First-principles data

r2SCAN+rVV10 run on T-phase (P42/nmc) ZrO₂ (100) film with 8 layers of metal ions and vacuum on both sides, indexed on a 3.6 × 3.6 × 5.2 Å cell, with 3 H2O taken up on each face per 37 Å² cell (remark: not checked against measurements) finished: mean Bader charge of the cations in cation layer 1, counted inward from the surface and averaged over the two faces = 2.67 e, mean Bader charge of the cations in cation layer 2, counted inward from the surface and averaged over the two faces = 2.69 e, mean Bader charge of the cations in cation layer 3, counted inward from the surface and averaged over the two faces = 2.68 e, mean Bader charge of the cations in cation layer 4, counted inward from the surface and averaged over the two faces = 2.69 e
r2SCAN+rVV10 run on free-standing Hf₀.₅Zr₀.₅O₂ slab (parent phase: polar orthorhombic Pca21, orientation: (001), cation layers: 6), polar axis c, Hf and Zr in alternate planes, with 1 HCl taken up on each face per 26 Å² cell, faces named by its polarization as cut (remark: not checked against measurements; the film left that phase as it relaxed, and what it became depends on the search) finished: average cation Bader charge in cation layer 1 (counted from the positive polar surface) = 2.60 e, average cation Bader charge in cation layer 2 (counted from the positive polar surface) = 2.65 e, average cation Bader charge in cation layer 3 (counted from the positive polar surface) = 2.66 e, average cation Bader charge in cation layer 4 (counted from the positive polar surface) = 2.66 e, average cation Bader charge in cation layer 5 (counted from the positive polar surface) = 2.65 e, average cation Bader charge in cation layer 6 (counted from the positive polar surface) = 2.60 e
r2SCAN+rVV10 run on isolated slab with 8 metal-atom layers built from bulk P21/c HfO₂ in the (110) orientation, with 3 HCl taken up on each face per 38 Å² cell (remark: not checked against measurements; some molecules are loosely bound and turn easily; sensitive to the arrangement of H) finished: ⟨q_Bader⟩ of cations in cation layer 1 (numbered from the higher-E_vac side) = 2.61 e, ⟨q_Bader⟩ of cations in cation layer 2 (numbered from the higher-E_vac side) = 2.64 e, ⟨q_Bader⟩ of cations in cation layer 3 (numbered from the higher-E_vac side) = 2.66 e, ⟨q_Bader⟩ of cations in cation layer 4 (numbered from the higher-E_vac side) = 2.66 e, ⟨q_Bader⟩ of cations in cation layer 5 (numbered from the higher-E_vac side) = 2.65 e, ⟨q_Bader⟩ of cations in cation layer 6 (numbered from the higher-E_vac side) = 2.66 e